DFT results

According to DFT (r2SCAN), La$_{2}$CuGe$_{3}$ in Pmm2 has a d(log moment)/d(log volume) of -0.53 and a bulk modulus B of 79.0 GPa. According to r2SCAN+U, Rb2NaMnF6 in I4/mmm has a m*$_{DOS}$ (electrons) of 5.6 m_e, an effective density of states at the conduction band edge at room temperature of 3.3e+20 per cm³, a separation between E$_{c}$↑ and E$_{c}$↓ of 2.11 eV, an effective mass of a hole (m*$_{h}$) of 11 m_e, a hole density-of-states effective mass of 7.0 m_e and an effective valence band density of states (300 K) of 4.6e+20 per cm³. At the r2SCAN+U level, Ba$_{2}$Cu$_{3}$AmO$_{6}$ in P4/mmm shows a heat of formation of -2.08 eV per atom. According to r2SCAN+rVV10, RbPuSnBr6 in P1 has a magnetization of 0.19 T. According to DFT (r2SCAN), Ba$_{2}$Ni$_{2}$Cu in Immm has a DOS(E$_{F}$) of 0.42 per eV per atom. At the r2SCAN+rVV10 level, C$_{12}$H$_{10}$O$_{2}$ in P$\bar{1}$ shows an average Bader charge of C of 0.15 e, an average Bader charge of H of 0.06 e and an average Bader charge of O of -1.22 e. According to r2SCAN+U, Ni$_{5}$O$_{4}$(AsO$_{4}$)$_{2}$ in C2 has an elastic constant C$_{44}$ of 79.1 GPa, an elastic constant C$_{55}$ of 52.4 GPa, an elastic constant C$_{66}$ of 38.5 GPa, an elastic constant C$_{15}$ of -3.5 GPa, an elastic constant C$_{25}$ of 1.1 GPa and an elastic constant C$_{35}$ of -23.4 GPa. At the r2SCAN+rVV10 level, C$_{7}$H$_{7}$N$_{3}$O$_{3}$ in Pmn2$_{1}$ shows a CBM effective mass of 7.30 m_e. According to DFT (r2SCAN), Pd$_{9}$Ag$_{2}$Sb in P4/mmm has a Fermi-level density of states g(E$_{F}$) in the presence of SOC of 0.69 per eV per atom. According to hybrid DFT (HSE06), YSe3 in C2 has a calculated direct gap E$_{g}$^dir of 1.84 eV and a calculated E$_{g}$ (with SOC) of 1.46 eV. At the r2SCAN with spin–orbit coupling level, InGa$_{2}$AlO$_{6}$ in C2/c shows a magnitude of the valence-band spin splitting of 0.00 meV, a valence-band spin-splitting constant of 0.00 eV Å, an energy separation of the spin-split conduction bands of 0.00 meV and a spin-splitting parameter α of the conduction band of 0.00 eV Å. According to DFT (r2SCAN), LaPd$_{2}$ in P6/mmm has an absolute value of eQV_zz/h at the palladium nucleus of 130 MHz and a highest-frequency Pd NQR line of 39.1 MHz.